DFT results

* zinc-blende InP (space group F-43m), vacant In site paired with a vacant P site, charge 0: r2SCAN meta-GGA (remark: such values missed their lab check, which had only other elements; one k-point can split like atoms by about 0.3 eV) initial-state P 2p core-level binding-energy shift relative to the perfect crystal, averaged over 3 atoms 2.9 Å from the defect center -0.61 eV, initial-state In 3d core-level binding-energy shift relative to the perfect crystal, averaged over 3 atoms 3.7 Å from the defect center 0.76 eV, initial-state In 3d core-level binding-energy shift relative to the perfect crystal, averaged over 6 atoms 4.3 Å from the defect center -0.23 eV, initial-state In 3d core-level binding-energy shift relative to the perfect crystal, averaged over 3 atoms 5.1 Å from the defect center -0.30 eV, initial-state P 2p core-level binding-energy shift relative to the perfect crystal, averaged over 2 atoms 5.3 Å from the defect center 0.36 eV